First-principles data

Q: What does TASK give for a near-interface V_As–F defect at Al2O3 on the cation-terminated In0.5Ga0.5As(001) surface (depth 2.0 Å in In0.5Ga0.5As from interface 1, upper cation-terminated In0.5Ga0.5As(001)/Al2O3 interface) (remark: one site in one model; shallow levels aren't counted)?
A: The q(E_F = E_VBM), In0.5Ga0.5As is 2 e and the favored charge state under n-type-limit conditions, E_F = E_C of In0.5Ga0.5As is 0.00 e.

Task: estimate the r2SCAN meta-GGA result for a Co dopant on a Hf site in hafnon (HfSiO4) (μ_tot(q = -2) = 3 μB, μ_tot(q = -3) = 2 μB) (remark: from an extrapolated curve; such barriers missed their lab check, and real ones can be far lower).
Answer: classical electron trapping barrier from configuration-coordinate potential energy curves, defect charge -2 before capture 0.21 eV and Marcus electron-capture barrier, q = -2 0.22 eV

Q: What does rev-vdW-DF2 give for SiH2I2 adsorbed on Si-terminated NbSi2(10-12) precovered with 16.3 F per nm² (1.53 nm² cell) (remark: this method missed its lab check on clean surfaces; the surface itself rearranges; it may split as it lands; the layer has a lower arrangement that the search missed; may include a further rebuilding of the surface)?
A: The adsorbate binding energy (negative = attractive) is -0.40 eV.

Q: What does r2SCAN molecular dynamics give for one impact of a neutral 25 eV Ar atom on α-quartz SiO2(0001) with 9.7 geminal silanols per nm², Cl-substituted at 6.3 OH sites per nm² (incidence along the normal, b = 1.97 Å to Cl at height 2.7 Å above the top and b = 1.32 Å to H at height 1.7 Å above the top, aimed 0.1 Å from the highest Si atom, slab at 0 K, depths referenced to the host's highest atom, positive below, negative above) (remark: the total energy wasn't well conserved; one trajectory, not a mean)?
A: The slab KE at t = 37.8 fs is 2.38 eV, the slab KE at t = 44.2 fs is 2.73 eV, the slab KE at t = 51.1 fs is 7.21 eV, the slab KE at t = 89.9 fs is 12.08 eV, the slab KE at t = 211.4 fs is 8.46 eV and the slab KE at t = 290.9 fs is 7.15 eV.

Q: What does r2SCAN-D4//ωB97X-D3(BJ) give for the ligand redistribution ScHCl2(g) + SiH4(g) → ScH2Cl(g) + SiH3Cl(g) (remark: not checked against measurements)?
A: The enthalpy of reaction at 298 K is 148.0 kJ/mol.

Task: estimate the RPBE on r2SCAN geometries result for vacancy-assisted Sb migration in W2C (space group P-31m, #162) (substitutional on the W site, paired with V_W) (remark: the same calculation in r2SCAN missed its lab check).
Answer: E_a for diffusion at constant c_v 1.91 eV

Q: What does PBEsol + Kubo-Greenwood give for randomly distributed substitutional P on Al sites in CuAl2 (space group I4/mcm, #140) (6.2 defects per 100 lattice sites, i.e. 9% of the Al sublattice, static lattice, directionally averaged)?
A: The ρ_0 is 25.4 μΩ-cm and the residual resistivity per unit defect concentration is 4.1 μΩ cm per % of sites.

Q: What does r2SCAN+rVV10 give for the ligand transfer F* + SiCl(CH3)3 → Cl* + SiF(CH3)3, which hands Cl to a top Ga atom (originally bonded to 5 F) on GaF3(01-12) surface at its five-coordinated site (cell area 2.01 nm²) (remark: not checked against measurements; the ligand ends on another atom)?
A: The ΔE (most strongly bound state found → separated products) is 1.59 eV.

Task: estimate the GGA-PBEsol result for the band of the bend of OH bonded to two Hf (mixed with the Hf-O stretch of OH bonded to two Hf; the 3rd highest in wavenumber of 3 such; one mode per cell) at the reacting site after the step O-H* + O-MoO2Cl* → (O)2MoO2* + HCl (earlier: MoO2Cl2 binds at O-H and loses Cl as HCl) on hydroxylated monoclinic HfO2(001), with 7.6 bridging OH per nm² (1.1 nm² cell) (remark: not checked against measurements; the product may have lower forms; less sure, as it couples to atoms that were held).
Answer: integrated IR absorption intensity per cell, polarised along the surface normal 13 km/mol

Q: What does PBEsol at r2SCAN's lattice give for an Al dopant on a Sc site in cubic Sc2O3 (space group Ia-3, #206) (q = +1, point group C1)?
A: The defect bond length d_Al-O (shortest) is 1.856 Å.

Q: What does G0W0@r2SCAN + r2SCAN relaxation energies give for a Pt dopant on a Pb site in ordered PbZr0.5Ti0.5O3 (space group R3m, #160) (lattice site of multiplicity 3 and Wyckoff letter a, bonded to 9 O, bond lengths averaging 2.77 Å) (remark: spin-orbit coupling matters here, and is left out; less sure for a partly filled d or f shell; a charge may not be stable; the host's gap is unsure; not converged with the cell's size; not checked against measurements)?
A: The (2+/3+) triple donor level above the valence band is 0.36 eV.

Task: estimate the HSE06 ΔSCF result for a Ga atom (bonded to 5 O at 1.80 to 2.19 Å; 4.1 Å from the defect's centre; 0.9 Å into the amorphous InGaZnO4 from the interface) at C on O's site with added H (charge +7; 4.5 Å into the amorphous InGaZnO4 from the interface) in a stack of amorphous SiO2 on an amorphous InGaZnO4 substrate (remark: atoms' shifts narrowly missed their lab check; one small model of the interface; includes a wider rearrangement of the stack; an unsure alignment; atoms move off their sites).
Answer: Ga 2p core-level shift relative to the same atom in the defect-free structure 1.54 eV

Task: estimate the PBEsol on HSE06 geometries result for a Ru dopant on a Ti site in rutile TiO2 (charge +2, spin 1, about C2 symmetry, nucleus: O with 3 Ti at 1.93 to 1.99 Å, 3.98 Å from the atom with the most spin, mean of 2 alike).
Answer: isotropic hyperfine interaction with the oxygen-17 nucleus -0.37 MHz, anisotropic ¹⁷O hyperfine coupling constant b (A∥ = a + 2b) -0.52 MHz, ¹⁷O C_Q 1.04 MHz and spin density integrated over the atom's Voronoi cell 0.005 electrons

Q: What does RPBE on r2SCAN geometries give for vacancy-assisted Cd migration in Mo3Si (space group Pm-3n, #223) (substitutional on the Mo site, paired with V_Mo) (remark: not checked against measurements; an upper bound; activation energies built on it missed their lab check)?
A: The migration energy along [010] is 3.36 eV, the upper bound on the 3D migration barrier is 3.71 eV and the highest saddle-point energy for solute jumps, relative to the most stable solute–vacancy pair is 1.95 eV.

Task: estimate the r2SCAN+rVV10 on rescaled r2SCAN geometries result for interstitial Cl diffusion in IrO2 (space group P4_2/mnm, #136) (at the energy minimum Cl displaces one O atom and sits on its lattice site) (remark: not checked against measurements; an unconverged hop may be higher; a lower path may have been missed; reaching this path from the most stable site may cost more).
Answer: E_m along [001] (no ZPE) 0.50 eV and E_m along [001] (incl. r2SCAN ZPE) 0.47 eV

Q: What does LAK on r2SCAN geometries give for an O atom (bonded to 2 In, 1 Ga and 1 Zn; 2.86 Å from the defect) at interstitial H (charge +1; as a hydroxyl; nearest metals Zn at 2.4 Å, Ga at 2.4 Å, In at 2.4 Å, Zn at 2.6 Å and In at 2.7 Å) in amorphous 2:1:3 indium-gallium-zinc oxide (remark: such values missed their lab check; a learned potential made the glass; includes a lasting rearrangement of the glass)?
A: The ¹⁷O quadrupolar coupling constant C_Q is 3.16 MHz.

Task: estimate the HSE06 on r2SCAN+rVV10 geometries result for tetragonal P42/nmc ZrO2 with Zn substituting 3.12% of the cation sites and charge-compensating vacancies on 1.56% of the O sites (polar-phase (001) in-plane lattice, ε_∥ = 0%, this phase in its lowest-energy epitaxial orientation, single quasirandom Zr31ZnO63 supercell) (remark: not checked against measurements).
Answer: computed energy gap (counting any defect levels) 5.55 eV

Task: estimate the PBEsol (partly with r2SCAN force constants) + T-matrix and Boltzmann transport result for an interstitial As atom in AlN (zero charge, 1 unpaired e⁻, directional avg.) (remark: the same calculation in r2SCAN missed its lab check; leaves out scattering by the defect's spin or reorientation; rough, as it's largely extrapolated to long waves).
Answer: lattice thermal conductivity at 300 K for a defect concentration of 1 × 10²¹ cm⁻³ 25.6 W m-1 K-1

Q: What does LAK on r2SCAN geometries give for an O atom (bonded to 4 Ga; 3.67 Å from the defect) at interstitial H (charge -1; as a hydroxyl; nearest metals Ga at 2.4 Å, Ga at 2.5 Å, Ga at 2.7 Å, Ga at 3.3 Å and Ga at 3.3 Å) in amorphous Ga2O3 (remark: such values missed their lab check; a learned potential made the glass; metals trap two of the electrons; includes a lasting rearrangement of the glass; the sign means little, as η is near 1)?
A: The ¹⁷O quadrupolar coupling constant C_Q is 1.76 MHz.

Task: estimate the HSE06 hybrid DFT result for an N vacancy with added H near the interface of Si2N2O on Si(001) (0.2 Å into the Si from interface 1) (remark: one site in one model; the defect moves or rebonds away from this site; not checked against measurements).
Answer: E_bind of H (isolated-atom reference, positive = stable against loss of the atom), same charge +1 with and without the atom 1.91 eV

Task: estimate the PBEsol on r2SCAN geometries result for interstitial Pd diffusion in Ta (space group P4_2/mnm, #136) (remark: the same calculation in r2SCAN missed its lab check).
Answer: highest saddle-point energy relative to the substitutional solute 4.49 eV

Task: estimate the r2SCAN+rVV10 result for 4L GaS (AbbA/CaaC/AbbA/BccB) (site order: bottom to top, uppercase = anion).
Answer: interlayer spacing between layers 1 and 2 from the bottom (nearest atomic planes) 3.183 Å, interlayer spacing between layers 2 and 3 from the bottom (nearest atomic planes) 3.176 Å and interlayer spacing between layers 3 and 4 from the bottom (nearest atomic planes) 3.182 Å

Task: estimate the HSE06 on r2SCAN geometries result for an O atom (bonded to 1 In, 1 Ga and 1 Zn; 3.65 Å from the defect) at an O vacancy (charge +2; the missing O was bonded to 2 In and 1 Ga; nearest metals In at 2.3 Å, In at 2.3 Å, Ga at 3.2 Å, Ga at 3.3 Å and Ga at 3.3 Å) in amorphous 1:1:2 indium-gallium-zinc oxide (remark: such values missed their lab check; a learned potential made the glass; includes a lasting rearrangement of the glass).
Answer: ¹⁷O quadrupolar coupling constant C_Q 4.04 MHz

Q: What does GGA-PBEsol give for a single W adatom on Cu(100) with Ti in a quarter of its top layer (remark: the adatom is metastable, as it's lower once it enters or rearranges the surface; the added element's arrangement is assumed)?
A: The shortest interatomic distance to Ti at the equilibrium adsorption site (lowest in energy) is 2.22 Å, the adsorption height at the most stable site, measured from the clean surface's topmost atom is 1.30 Å, the Bader charge in the ground-state adsorption site is -0.08 e and the absolute Hirshfeld spin moment of the adatom at its most stable site is 0.04 Bohr magnetons.

Q: What does harmonic transition-state theory on optB88-vdW//rev-vdW-DF2 give for the cyclo[CH(SiI2)CHCHCHCH]* → cyclo[CH(SiI)CHCHCHCH]* + I* step on NiSi(010) (mixed Ni/Si termination, axes b < a < c) (remark: the same calculation in rev-vdW-DF2 missed its lab check on barriers; a bond is so stretched that an adsorbate may be little more than its pieces)?
A: The log10(k_f/s⁻¹) at 200 °C is 11.5, the log10(k_f/s⁻¹) at 300 °C is 11.6 and the log10(k_f/s⁻¹) at 400 °C is 11.7.

Q: What does rev-vdW-DF2 give for the reaction TaBr* → Ta* + Br* on Al-terminated Al3Ta(110) precovered with 2.9 I per nm² (1.4 nm² cell) (remark: this method puts whole depositions too far uphill; an adsorbed state may be short-lived)?
A: The reaction energy relative to isolated adsorbed species, without coadsorbate interactions is 0.12 eV.

Q: What does RPBE on r2SCAN geometries give for interstitial In in amorphous Ni55W45 (geometry-optimized from the largest cavities, site average) (remark: not checked against measurements; a learned potential made the glass)?
A: The dissolution energy relative to bulk In is 0.88 eV.

Q: What does r2SCAN+rVV10//rev-vdW-DF2 give for RhF6 adsorbed on the Si-terminated (011) surface of MnP-type RhSi (axes b < a < c) with 20.2 Rh per nm² adsorbed beforehand (A = 1.58 nm²) (remark: the same calculation in rev-vdW-DF2 missed its lab check on clean surfaces; an adsorbed state may be short-lived; it may split as it lands)?
A: The shift in adsorption energy vs. the clean surface (positive if weaker) is 0.31 eV.

Task: estimate the r2SCAN meta-GGA result for interstitial Cl diffusion in MoP (space group P-6m2, #187) (chlorine kicking out lattice P, top saddle of the [001] diffusion path, Cl next to 4 Mo and 2 P, host P pushed off their sites).
Answer: Cl LVM energy (lowest of 3 modes, fixed host) 35 meV, ħω_2 of Cl in the frozen host (ω_1 ≤ ω_2 ≤ ω_3) 39 meV and highest vibrational mode energy ħω of Cl (host atoms fixed) 50 meV

Q: What does LAK on r2SCAN geometries give for an O atom (bonded to 1 Ga and 3 Zn at 1.83 to 2.26 Å) in a-GaZnO (Ga:Zn = 1:2) (undefected host, quenched structure no. 4) (remark: such values missed their lab check; a learned potential made the glass; the sign means little, as η is near 1)?
A: The ¹⁷O quadrupolar coupling constant C_Q is 3.58 MHz.

Q: What does r2SCAN+rVV10 give for the removal of one surface atom as GaF3(g) on F-modified GaN(0001) surface (3 F per 4 top Ga) after exchanging 1.0 N per nm² for 3 F each (cell area 1.05 nm²) (remark: not checked against measurements; a rebuilt layer, which a real surface needn't reach; an upper bound; the polar slab has an unscreened field)?
A: The E_removal (easiest site found, any ligands from the surface) is 5.25 eV.

Q: What does r2SCAN meta-GGA give for tetragonal (P42/nmc) Hf0.5Zr0.5O2 with Ti on 12.5% of the cation sites (clamped to the polar phase's (111) plane at +2% biaxial strain, in its own lowest orientation, one quasi-random Hf14Zr14Ti4O64 cell) (remark: the same calculation in r2SCAN+rVV10 missed its lab check; the tetragonal cell is distorted, and is tetragonal only on average)?
A: The film energy relative to the polar orthorhombic phase (Pca2_1) film is 3.8 meV per formula unit.